Computed values

* Ba2Mg15Ag2 [R-3m]: r²SCAN plasma frequency 3.63 eV, Fermi velocity vF (rms) 4.96 ×10⁵ m/s, ρλ 20.3 ×10⁻¹⁶ Ω m², smallest principal plasma frequency 3.10 eV, largest intraband plasma frequency 4.50 eV, figure of merit ρλ along the optimal transport axis 14.0 ×10⁻¹⁶ Ω m²
* ScHfW4 [F-43m]: r²SCAN plasma frequency 4.08 eV, Fermi velocity vF (rms) 4.39 ×10⁵ m/s, ρλ 15.3 ×10⁻¹⁶ Ω m²
* NbPdBi [I4/mmm]: r²SCAN plasma frequency 5.16 eV, Fermi velocity vF (rms) 5.27 ×10⁵ m/s, ρλ 10.6 ×10⁻¹⁶ Ω m², smallest principal plasma frequency 2.62 eV, largest intraband plasma frequency 6.05 eV, figure of merit ρλ along the optimal transport axis 7.89 ×10⁻¹⁶ Ω m²
* LaCuSb [P-6m2]: r²SCAN plasma frequency 3.16 eV, Fermi velocity vF (rms) 3.60 ×10⁵ m/s, ρλ 18.7 ×10⁻¹⁶ Ω m², smallest principal plasma frequency 2.83 eV, largest intraband plasma frequency 3.31 eV, figure of merit ρλ along the optimal transport axis 18.7 ×10⁻¹⁶ Ω m²
* CuAl2-type iron distannide: r²SCAN plasma frequency 2.79 eV, Fermi velocity vF (rms) 5.68 ×10⁵ m/s, ρλ 37.5 ×10⁻¹⁶ Ω m², smallest principal plasma frequency 2.51 eV, largest intraband plasma frequency 2.92 eV, figure of merit ρλ along the optimal transport axis 35.7 ×10⁻¹⁶ Ω m²
* NaTl-type LiIn: r²SCAN plasma frequency 2.83 eV, Fermi velocity vF (rms) 6.04 ×10⁵ m/s, ρλ 47.8 ×10⁻¹⁶ Ω m²
* Hf3TiZn4 [P4/mmm]: r²SCAN plasma frequency 2.10 eV, Fermi velocity vF (rms) 3.51 ×10⁵ m/s, ρλ 41.7 ×10⁻¹⁶ Ω m², smallest principal plasma frequency 1.92 eV, largest intraband plasma frequency 2.19 eV, figure of merit ρλ along the optimal transport axis 39.7 ×10⁻¹⁶ Ω m²
* CaLa4Y3Se8 [R-3m]: r2SCAN+rVV10 plasma frequency 4.36 eV, Fermi velocity vF (rms) 6.04 ×10⁵ m/s, ρλ 16.8 ×10⁻¹⁶ Ω m², smallest principal plasma frequency 4.31 eV, largest intraband plasma frequency 4.47 eV, figure of merit ρλ along the optimal transport axis 16.2 ×10⁻¹⁶ Ω m²
* BaZnAl [P-6m2]: r²SCAN plasma frequency 4.37 eV, Fermi velocity vF (rms) 5.67 ×10⁵ m/s, ρλ 16.4 ×10⁻¹⁶ Ω m², smallest principal plasma frequency 1.81 eV, largest intraband plasma frequency 5.20 eV, figure of merit ρλ along the optimal transport axis 12.0 ×10⁻¹⁶ Ω m²
* Cu2CoTe3 [C2/m]: r²SCAN plasma frequency 2.56 eV, Fermi velocity vF (rms) 3.78 ×10⁵ m/s, ρλ 29.7 ×10⁻¹⁶ Ω m², smallest principal plasma frequency 1.53 eV, largest intraband plasma frequency 3.75 eV, figure of merit ρλ along the optimal transport axis 14.6 ×10⁻¹⁶ Ω m²
* Y2Pt4ZnSi3 [P-4m2]: r²SCAN plasma frequency 4.61 eV, Fermi velocity vF (rms) 5.69 ×10⁵ m/s, ρλ 13.4 ×10⁻¹⁶ Ω m², smallest principal plasma frequency 3.20 eV, largest intraband plasma frequency 5.18 eV, figure of merit ρλ along the optimal transport axis 10.6 ×10⁻¹⁶ Ω m²
* Li2PaTi2S6 [C2/m]: r²SCAN plasma frequency 0.52 eV, Fermi velocity vF (rms) 1.05 ×10⁵ m/s, ρλ 207 ×10⁻¹⁶ Ω m², smallest principal plasma frequency 0.03 eV, largest intraband plasma frequency 0.79 eV, figure of merit ρλ along the optimal transport axis 94.4 ×10⁻¹⁶ Ω m²
* HfTaTe4 [C2/m]: r2SCAN+rVV10 plasma frequency 3.60 eV, Fermi velocity vF (rms) 5.64 ×10⁵ m/s, ρλ 22.3 ×10⁻¹⁶ Ω m², smallest principal plasma frequency 1.40 eV, largest intraband plasma frequency 4.30 eV, figure of merit ρλ along the optimal transport axis 15.5 ×10⁻¹⁶ Ω m²
* La2MnSi2 [C2/m]: r²SCAN plasma frequency 0.42 eV, Fermi velocity vF (rms) 1.62 ×10⁵ m/s, ρλ 508 ×10⁻¹⁶ Ω m², smallest principal plasma frequency 0.33 eV, largest intraband plasma frequency 0.48 eV, figure of merit ρλ along the optimal transport axis 431 ×10⁻¹⁶ Ω m²
* Pd6PtCu2 [P42/mnm]: r²SCAN plasma frequency 4.34 eV, Fermi velocity vF (rms) 3.28 ×10⁵ m/s, ρλ 11.3 ×10⁻¹⁶ Ω m², smallest principal plasma frequency 4.17 eV, largest intraband plasma frequency 4.43 eV, figure of merit ρλ along the optimal transport axis 10.9 ×10⁻¹⁶ Ω m²
* Cu2Zn [I41/amd]: r²SCAN plasma frequency 8.80 eV, Fermi velocity vF (rms) 11.5 ×10⁵ m/s, ρλ 7.47 ×10⁻¹⁶ Ω m², smallest principal plasma frequency 8.52 eV, largest intraband plasma frequency 8.93 eV, figure of merit ρλ along the optimal transport axis 7.36 ×10⁻¹⁶ Ω m²
* YAl8 [I4/mmm]: r²SCAN plasma frequency 6.15 eV, Fermi velocity vF (rms) 8.07 ×10⁵ m/s, ρλ 11.5 ×10⁻¹⁶ Ω m², smallest principal plasma frequency 6.11 eV, largest intraband plasma frequency 6.22 eV, figure of merit ρλ along the optimal transport axis 11.3 ×10⁻¹⁶ Ω m²
* CaPd3Ga5 [Cmcm]: r²SCAN plasma frequency 4.17 eV, Fermi velocity vF (rms) 6.36 ×10⁵ m/s, ρλ 19.2 ×10⁻¹⁶ Ω m², smallest principal plasma frequency 2.75 eV, largest intraband plasma frequency 5.16 eV, figure of merit ρλ along the optimal transport axis 13.6 ×10⁻¹⁶ Ω m²
* Sc4RhZnGa2 [R-3m]: r²SCAN plasma frequency 3.52 eV, Fermi velocity vF (rms) 4.11 ×10⁵ m/s, ρλ 17.6 ×10⁻¹⁶ Ω m², smallest principal plasma frequency 3.42 eV, largest intraband plasma frequency 3.72 eV, figure of merit ρλ along the optimal transport axis 16.2 ×10⁻¹⁶ Ω m²
* TiNbRu2 [Fm-3m]: r²SCAN plasma frequency 4.74 eV, Fermi velocity vF (rms) 3.83 ×10⁵ m/s, ρλ 9.99 ×10⁻¹⁶ Ω m²
* LaPdAu4 [F-43m]: r²SCAN plasma frequency 4.35 eV, Fermi velocity vF (rms) 4.83 ×10⁵ m/s, ρλ 14.3 ×10⁻¹⁶ Ω m²
* Ba3CaAg4 [P4/mmm]: r²SCAN plasma frequency 3.91 eV, Fermi velocity vF (rms) 4.82 ×10⁵ m/s, ρλ 16.8 ×10⁻¹⁶ Ω m², smallest principal plasma frequency 3.87 eV, largest intraband plasma frequency 3.99 eV, figure of merit ρλ along the optimal transport axis 16.4 ×10⁻¹⁶ Ω m²
* Pd15CuBi4 [P4/mmm]: r²SCAN plasma frequency 2.28 eV, Fermi velocity vF (rms) 3.36 ×10⁵ m/s, ρλ 36.4 ×10⁻¹⁶ Ω m², smallest principal plasma frequency 1.73 eV, largest intraband plasma frequency 2.51 eV, figure of merit ρλ along the optimal transport axis 30.2 ×10⁻¹⁶ Ω m²
* Ti2Cu2AuZn2 [R-3m]: r²SCAN plasma frequency 2.54 eV, Fermi velocity vF (rms) 3.32 ×10⁵ m/s, ρλ 27.4 ×10⁻¹⁶ Ω m², smallest principal plasma frequency 2.33 eV, largest intraband plasma frequency 2.64 eV, figure of merit ρλ along the optimal transport axis 25.4 ×10⁻¹⁶ Ω m²
* Ni5Cu2Sb [I4/mmm]: r²SCAN plasma frequency 3.80 eV, Fermi velocity vF (rms) 3.07 ×10⁵ m/s, ρλ 11.6 ×10⁻¹⁶ Ω m², smallest principal plasma frequency 3.65 eV, largest intraband plasma frequency 4.09 eV, figure of merit ρλ along the optimal transport axis 9.95 ×10⁻¹⁶ Ω m²
* TiTaPdPt [P4mm]: r²SCAN plasma frequency 4.30 eV, Fermi velocity vF (rms) 4.73 ×10⁵ m/s, ρλ 13.5 ×10⁻¹⁶ Ω m², smallest principal plasma frequency 3.38 eV, largest intraband plasma frequency 4.69 eV, figure of merit ρλ along the optimal transport axis 11.6 ×10⁻¹⁶ Ω m²
* ScPd2Si [Pnma]: r²SCAN plasma frequency 2.58 eV, Fermi velocity vF (rms) 3.24 ×10⁵ m/s, ρλ 25.6 ×10⁻¹⁶ Ω m², smallest principal plasma frequency 2.15 eV, largest intraband plasma frequency 3.16 eV, figure of merit ρλ along the optimal transport axis 17.6 ×10⁻¹⁶ Ω m²
* HfTaMn4 [P-6m2]: r²SCAN plasma frequency 1.54 eV, Fermi velocity vF (rms) 1.63 ×10⁵ m/s, ρλ 37.5 ×10⁻¹⁶ Ω m², smallest principal plasma frequency 1.13 eV, largest intraband plasma frequency 2.13 eV, figure of merit ρλ along the optimal transport axis 20.1 ×10⁻¹⁶ Ω m²
* ScCuIn [P-62m]: r²SCAN plasma frequency 3.20 eV, Fermi velocity vF (rms) 4.69 ×10⁵ m/s, ρλ 24.3 ×10⁻¹⁶ Ω m², smallest principal plasma frequency 1.45 eV, largest intraband plasma frequency 5.15 eV, figure of merit ρλ along the optimal transport axis 10.1 ×10⁻¹⁶ Ω m²
* Cu3Zn2Al [Cmmm]: r²SCAN plasma frequency 8.21 eV, Fermi velocity vF (rms) 12.6 ×10⁵ m/s, ρλ 9.56 ×10⁻¹⁶ Ω m², smallest principal plasma frequency 8.01 eV, largest intraband plasma frequency 8.59 eV, figure of merit ρλ along the optimal transport axis 8.82 ×10⁻¹⁶ Ω m²
* BaCoAl6 [P4/mmm]: r²SCAN plasma frequency 4.44 eV, Fermi velocity vF (rms) 5.80 ×10⁵ m/s, ρλ 15.0 ×10⁻¹⁶ Ω m², smallest principal plasma frequency 3.18 eV, largest intraband plasma frequency 4.95 eV, figure of merit ρλ along the optimal transport axis 12.2 ×10⁻¹⁶ Ω m²
* YAu2Ga2 [I4/mmm]: r²SCAN plasma frequency 6.00 eV, Fermi velocity vF (rms) 7.98 ×10⁵ m/s, ρλ 11.6 ×10⁻¹⁶ Ω m², smallest principal plasma frequency 4.86 eV, largest intraband plasma frequency 6.50 eV, figure of merit ρλ along the optimal transport axis 10.0 ×10⁻¹⁶ Ω m²